* hydroxylated m-ZrO2(-111), bridging OH coverage 4.5 nm⁻², reaction Ru(tmm)(CO)3 → Ru(tmm)(CO)2* + CO (Ru(tmm)(CO)3 = tricarbonyl(trimethylenemethane)ruthenium) at a full inhibitor layer of 3-hexyne (bound by hexyne + H* → C6H11*; 3.0 per nm²), less one molecule per cell,, surface cell area 1.33 nm²: optB88-vdW//r²SCAN+rVV10 (remark: not checked against measurements; the reference layer relaxed to a lower form; the separated products may be too high) E(separated products) − E(separated reactants) 1.47 eV
* reaction Ni(Me-amd)2* → Ni(Me-amd)* + Me-amd* on Si-terminated NiSi2(111), Me-amd: N,N'-dimethylacetamidinate: rev-vdW-DF2 (remark: this method puts whole depositions too far uphill) reaction energy at infinite separation of the adsorbed species -1.07 eV
* bare Ta(110) slab, reaction aniline → NHPh* + H* (by N-H scission), surface cell area 1.23 nm²: RPBE//r²SCAN+rVV10 (remark: not checked against measurements) reaction energy from the separated reactants to the adsorbed products, with the surface annealed -2.44 eV
* surface decomposition of SiFCH3* to SiCH3* + F* on the Si termination of TiSi2(111) in the C54 phase: RPBE//rev-vdW-DF2 (remark: not checked against measurements) reaction energy at infinite separation of the adsorbed species 0.23 eV